{"formula": "InGaZnO4 quenched into the amorphous state at 3 K ps⁻¹", "case": "O atom (bonded to 1 In, 1 Ga and 2 Zn; 3.78 Å from the defect) at interstitial H (charge +1; as a hydroxyl; nearest metals In at 2.3 Å, Zn at 2.4 Å, Zn at 2.4 Å, Ga at 2.7 Å and In at 2.8 Å)", "xc": "r²SCAN", "remark": "such values missed their lab check; a learned potential made the glass; includes a lasting rearrangement of the glass", "¹⁷O NMR quadrupolar coupling parameter C_Q [MHz]": -2.61, "electric-field-gradient (EFG) asymmetry η": 0.50}